First-principles data

SrAg2GaZn (space group Imm2)
functional: HSE06
heat of formation: -0.2 eV per atom

YGe3 (space group Pm-3m)
functional: PBEsol
mean atomic volume: 19 Å^3/atom

Ba3Mg2CdO6 (space group C2)
functional: HSE06
calculated E_gap: 4.0 eV

CdGaSbSe (space group R3m), -3% biaxial strain in the (0001) plane
functional: MS-PBEl
mean atomic volume: 28 Å^3/atom